Computed values

crystal & symmetry & theory & C11 [GPa] & C12 [GPa] & C13 [GPa] & C33 [GPa] & C44 [GPa] & C66 [GPa] \\
\hline
Sr2Cu3AgSb4 & No. 115 & r²SCAN & 88.4 & 53.1 & 51.3 & 96.2 & 26.2 & 26.3 \\